First-principles data

Q: What does rev-vdW-DF2 give for the reaction MoF6* → MoF5* + F* on Mo(321) precovered with 5.4 CH3 per nm² (1.11 nm² cell) (remark: this method missed its lab check on clean surfaces' barriers; further bonds break past the saddle)?
A: The transition-state energy referenced to the vapour-phase reactant is -3.43 eV.

Q: What does optB88-vdW//rev-vdW-DF2 give for CH3CH2OH* dissociation to CH3CHOH* and H* on the Ir(111) surface with 1.9 preadsorbed EtCp ligands per nm² (periodic surface cell of 1.61 square nanometres) (remark: the same calculation in rev-vdW-DF2 missed its lab check on clean surfaces' barriers; any barrier to entering the layer is left out)?
A: The transition-state energy referenced to the vapour-phase reactant is -0.01 eV.

Q: What does optB88-vdW//rev-vdW-DF2 give for the reaction N2H4* → NH2NH* + H* on Rh(111) precovered with 2.5 Me-amd per nm² (1.57 nm² cell, Me-amd: N,N'-dimethylacetamidinate) (remark: the same calculation in rev-vdW-DF2 missed its lab check on clean surfaces' barriers; any barrier to entering the layer is left out)?
A: The transition-state energy referenced to the vapour-phase reactant is -0.48 eV.

Task: estimate the optB88-vdW//rev-vdW-DF2 result for the reaction Cu(P(CH3)3)(acac)* → Cu(acac)* + P(CH3)3* on Al-terminated θ-CuAl2(001) precovered with 2.7 CH3CH(CH2)CH3 per nm² (1.83 nm² cell, acac: acetylacetonate) (remark: the same calculation in rev-vdW-DF2 missed its lab check on clean surfaces' barriers; the saddle has no imaginary mode on a rigid slab; the surface itself rearranges; the search may have missed a lower arrangement of the layer; further bonds break past the saddle).
Answer: transition-state energy referenced to the vapour-phase reactant -3.26 eV

Q: What does optB88-vdW//rev-vdW-DF2 give for the step HCOOH* → HCOO* + H* on p-cymene-precovered Ru(0001) (0.6 p-cymene/nm²) (1.59 nm² cell, cymene: p-cymene) (remark: the same calculation in rev-vdW-DF2 missed its lab check on clean surfaces' barriers; any barrier to entering the layer is left out)?
A: The transition-state energy referenced to the vapour-phase reactant is -0.58 eV.

Q: What does optB88-vdW//rev-vdW-DF2 give for the reaction Si2H6* → SiH3SiH2* + H* on Ni/Si-terminated NiSi(111) precovered with 1.9 dmap per nm² (1.54 nm² cell, dmap: 1-dimethylamino-2-propoxide) (remark: the same calculation in rev-vdW-DF2 missed its lab check on clean surfaces' barriers; the layer has a lower arrangement that the search missed; the surface itself rearranges)?
A: The transition-state energy referenced to the vapour-phase reactant is -0.34 eV.

Q: What does r²SCAN+rVV10//rev-vdW-DF2 give for the reaction Co(acac)3* → Co(CH3C(O)CHC(CH2)O)(acac)2* + H* on Co/Si-terminated CoSi(100) precovered with 2.6 CH3 per nm² (1.56 nm² cell, acac: acetylacetonate) (remark: the same calculation in rev-vdW-DF2 missed its lab check on clean surfaces' barriers; any barrier to entering the layer is left out; the slab's lower magnetic state isn't used)?
A: The transition-state energy referenced to the vapour-phase reactant is -1.60 eV.

Task: estimate the optB88-vdW//rev-vdW-DF2 result for the fragmentation of surface-bound Ta(CH3)3Cl2 into Ta(CH3)2Cl2 and CH3 adsorbates on Al-terminated Al3Ta(110) after preadsorption of 17.9 × 10¹⁴ Ta atoms/cm² (periodic surface cell of 1.4 square nanometres) (remark: the same calculation in rev-vdW-DF2 missed its lab check on clean surfaces' barriers; DFT didn't follow the whole path; further bonds break past the saddle).
Answer: transition-state energy referenced to the vapour-phase reactant -4.99 eV

Q: What does RPBE//rev-vdW-DF2 give for MoI4(ads) → MoI3(ads) + I(ads) on MoSi2(112) (tetragonal, Si termination, H precoverage 7.3 nm⁻²) (periodic surface cell of 1.24 square nanometres) (remark: the surface itself rearranges; the layer rearranges into a higher form than its reference, and a lower one may exist)?
A: The transition-state energy referenced to the vapour-phase reactant is 0.21 eV.

Q: What does RPBE//rev-vdW-DF2 give for RuF5* → RuF4* + F* on the Al-terminated RuAl(100) surface with 2.8 CH3CH(CH2)CH3/nm² preadsorbed (periodic surface cell of 1.07 square nanometres) (remark: any barrier to entering the layer is left out)?
A: The transition-state energy referenced to the vapour-phase reactant is -5.98 eV.